Simulation summary

According to r²SCAN, BaZn3O4 in Cmmm has an average volume per atom of 16 Å³/atom.

At the r²SCAN level, In2Al2P3As in Pmm2 shows an average volume per atom of 24 Å³/atom.